Computed values

DFT-r2SCAN run on Cr2Ru5 (#15) finished: highest spin moment in any atom-centred sphere = 2.32 μ_B, stabilization energy of the best altermagnetic state over the best competing magnetic state = -105 meV per magnetic atom
DFT-r2SCAN run on MgAg14Ga (#38) finished: electron occupation of the 4d subshell per silver atom = 9.9, centre of gravity of the occupied Ag 4d states with respect to the Fermi energy = -4.88 eV, electron occupation of the 4s subshell per gallium atom = 1.5, centre of gravity of the occupied Ga 4s states with respect to the Fermi energy = -6.34 eV, electron occupation of the 4p subshell per gallium atom = 2.9, centre of gravity of the occupied Ga 4p states with respect to the Fermi energy = -3.17 eV
r²SCAN shifted to the HSE06 gap run on BaEuAg2Te2F2 (#99) finished: n_∞ = 2.35, electronic contribution to the dielectric constant = 5.52, refractive index at 589 nm = 2.50, optical birefringence (λ → ∞) = 0.015, optical birefringence at 589 nm = 0.027, threshold energy for direct absorption of 1 per micrometer = 2.70 eV
DFT-r2SCAN run on Ni13Cu3 (#38) finished: atomic volume = 10.7 Å³ per atom